First-principles data

Formula	Space group	Method	Bulk modulus [GPa]
Sn2Nb	No. 70	r²SCAN	104
PtNi	No. 1	r²SCAN	220
InIr4La2Sb3	No. 115	r²SCAN	141
C11H12ClNO4	No. 2	r2SCAN+rVV10	18